Computed values

crystal & system & functional & remark & result \\
\hline
bare Pt(111) & one impact of a neutral 4 eV Xe atom, incident at 45° from the normal, on a line that passes 1.69 Å from Pt at the top and 0.41 Å from Pt at the top, slab at 0 K, depths below the host's highest atom, negative above it & r2SCAN molecular dynamics & one trajectory, not a mean & change in potential energy ΔU at t = 1.3 fs -0.06 eV; change in potential energy ΔU at t = 27.2 fs -0.10 eV; change in potential energy ΔU at t = 53.7 fs -0.11 eV; change in potential energy ΔU at t = 80.2 fs -0.03 eV; change in potential energy ΔU at t = 107.3 fs 0.45 eV; change in potential energy ΔU at t = 131 fs 1.38 eV \\
Si(100)-(2×1):H surface (initially one H per dimer atom) with HF added at a coverage of 3.4 nm⁻² & recoil ejection of SiF3 from the surface, kick along the outward normal to the group SiF3 as a whole, which has 1 Si-Si bond to the surface and whose Si lies 1.08 Å below the highest atom, 1.18 nm² cell at 0 K, one trajectory after a recoil of 4.776 eV & r2SCAN molecular dynamics & - & change in potential energy ΔU at t = 16.3 fs 0.66 eV; change in potential energy ΔU at t = 34.3 fs 1.53 eV; change in potential energy ΔU at t = 55.3 fs 2.42 eV; change in potential energy ΔU at t = 85.3 fs 3.49 eV; change in potential energy ΔU at t = 134.8 fs 4.13 eV \\
bare W(100) slab & one impact of a neutral 15 eV He atom, incident along the normal, on a line that passes 1.65 Å from W at the top and 1.80 Å from W at the top, slab at 0 K, depths below the host's highest atom, negative above it & r2SCAN molecular dynamics & one trajectory, not a mean & change in potential energy ΔU at t = 16.2 fs 14.11 eV; change in potential energy ΔU at t = 18.8 fs 7.77 eV; change in potential energy ΔU at t = 25.7 fs 2.35 eV; change in potential energy ΔU at t = 28.4 fs 1.06 eV; change in potential energy ΔU at t = 31.1 fs 0.62 eV; change in potential energy ΔU at t = 36.2 fs 0.53 eV \\